First-principles data

Formula & Space group & System & Method & Remark & Result \\
\hline
the reaction CH2NH2* → CH2NH* + H* on Si-terminated TiSi(210) (axes b < c < a) & - & - & harmonic transition-state theory on optB88-vdW//rev-vdW-DF2 & the same calculation in rev-vdW-DF2 missed its lab check on barriers & log10 of the forward rate constant in s⁻¹ at 200 °C 3.0; log10 of the forward rate constant in s⁻¹ at 300 °C 4.8; log10 of the forward rate constant in s⁻¹ at 400 °C 6.1; log10 of the backward rate constant in site⁻¹ s⁻¹ at 300 °C and unit coverages 4.0 \\
4H-SiC & P63mc & Al on Si's site, 4H polytype, hexagonal (h) Si site, charge -1, no free-carrier scattering, averaged over directions & r2SCAN + T-matrix and Boltzmann transport & this method missed its lab check on dopants that give free carriers; the defect's scattering is probably a little low & defect concentration for a 10% reduction in lattice thermal conductivity at 300 K 1e+20 cm⁻³ \\
InGaZnO$_{4}$ in the amorphous phase & - & Zn atom (bonded to 4 O; 3.40 Å from the defect) at an O vacancy holding two H (charge +2; as one H on metal and a hydroxyl; the missing O was bonded to 3 In and 1 Zn; nearest metals In at 1.8 Å, Zn at 2.0 Å, In at 2.4 Å, In at 2.6 Å and Ga at 3.5 Å) & LAK on r2SCAN geometries & such values missed their lab check; a learned potential made the glass; includes a lasting rearrangement of the glass & C_Q(⁶⁷Zn) 20.0 MHz \\
magnesium monoxide & Fm$\bar{3}$m & recoiling O atom, bonded to 6 Mg, 184-atom cell at 0 K, kicked about 3° off [211], 33° from pointing at a bonded neighbour, on a line that passes 1.1 Å from the Mg atom 1.8 Å ahead, one trajectory after a recoil of 74 eV & r2SCAN meta-GGA & not checked against measurements & E$_{stored}$ (relaxed defect configuration) 10.05 eV \\
gas-phase dissociation InH2(OMe) → InH2 + OCH3 & - & - & PBE0-D3(BJ)//ωB97X-D3(BJ) & not checked against measurements & BDE(0 K) 3.12 eV \\
β-Si$_{3}$N$_{4}$(0001) slab carrying 6.0 OH and 6.0 NH surface groups per nm² & - & reaction O-H* + MoO2Cl2 → O-MoO2Cl* + HCl at a full inhibitor layer of bis(dimethylamino)dimethylsilane (bound by SiMe2(NMe2)2 + H* → SiC4H12N* + C2H7N; 2.0 per nm²), less one molecule per cell,, 1.50 nm² cell, gas at 10 Pa & transition-state theory on rev-vdW-DF2//r2SCAN+rVV10 & not checked against measurements; the slab has a lower form; with estimated vibrations & log10(r$_{net}$ / s⁻¹) per site at 250 °C, competing reactions neglected -2.2; log10(r$_{net}$ / s⁻¹) per site at 400 °C, competing reactions neglected -1.7; log10(r$_{net}$ / s⁻¹) per site at 550 °C, competing reactions neglected -1.4 \\
the gas-phase reaction In(NMe2)(OiPr)2 → In(OiPr)2 + NMe2 & - & - & CCSD(T)//PBE0-D3(BJ) & not checked against measurements & DH_298 (bond dissociation enthalpy) 234.2 kJ/mol \\
cyclo-C(CH$_{2}$CH$_{3}$)CH$_{2}$CH$_{2}$CHCHCH adsorbed on Ru(0001) & - & - & optB88-vdW//rev-vdW-DF2 & the same calculation in rev-vdW-DF2 missed its lab check on binding energies & Gibbs adsorption energy within the harmonic approximation at 200 °C and 10 Pa -0.98 eV; Gibbs adsorption energy within the harmonic approximation at 300 °C and 10 Pa -0.69 eV; Gibbs adsorption energy within the harmonic approximation at 400 °C and 10 Pa -0.40 eV \\